molybdenum mononitride (10-10)/sodium lutetium sulfide (10-14) by r²SCAN+rVV10 => minimum distance across the interface d_min 2.28 Å, interface dipole potential step ΔV 1.54 eV